Calculated properties

* Sc-Ru-Zn-Ga compound Sc₃Ru₃ZnGa₈ in #221, far pair: r2SCAN+SOC D(E) averaged from about 0.4 eV below to about 0.4 eV above E_F 0.382 states/eV per atom